formula, space group, system, method, result
ZnBe3Se4, Amm2, -, r2SCAN+rVV10, shear modulus G 47 GPa; Young's modulus E 116 GPa
Cu2Ni3Sc, "Cmmm, #65", "(131) surface, no spin", r2SCAN, E_surf 1.9 J/m^2